the CuHfNS (11$\bar{2}$0) surface in R$\bar{3}$m, #166 (d$_{slab}$ = 3.6 Å) was studied in HSE, where its surface energy equals 1.06 J/m^2. Within GGA-PBEsol, the (110) surface of Ti3VCo4 in P4/mmm (8.3 Å film) is found to have a surface energy of 2.08 J/m^2. the HfN (10$\bar{1}$0) surface in P6$_{3}$/mmc, #194 (d$_{slab}$ = 5.4 Å) was studied in vdW-DF-cx (remark: doubtful: it includes the strain energy of another functional's geometry), where its surface energy equals 2.54 J/m^2. Within r²SCAN, the orthorhombic CaO$_{3}$Pb (001) surface (d$_{slab}$ = 11.3 Å) is found to have a surface energy of 1.07 J/m^2.